1. alpha-magnesium, +3% (0001) biaxial strain: DFT-PBE DOS within ~0.2 eV of EF 0.439 states/eV per atom, mean Fermi speed 9.292 10⁵ m/s, direction-averaged Drude plasma frequency 7.545 eV, in-plane Drude plasma frequency 7.514 eV, intraband plasma frequency ωp (E ∥ c) 7.606 eV, (ρλ)_avg over directions 9.942 10⁻¹⁶ Ω m²